{"compound": "gallium arsenide (GaAs)", "system": "V_{As}-Si_{Ga} pair, charge +1, spin 1/2, about Cs symmetry, nucleus: As with 4 Ga at 2.45 to 2.46 Å, 6.18 Å from the atom with the most spin, mean of 2 alike", "method": "PBEsol on HSE06 geometries", "remark": "this charge is never the stable one; the isotropic part lacks core polarization; in a test radical the isotropic part was over 25% off the all-electron value", "Fermi contact hyperfine constant of ⁷⁵As [MHz]": 30.4, "axial component T of the As-75 hyperfine tensor (A∥ = a_iso + 2T) [MHz]": 5.47}